We ran r2SCAN meta-GGA on LaAg3B2 in P6/mmm and found that its ΔH_f is 0.43 eV per atom.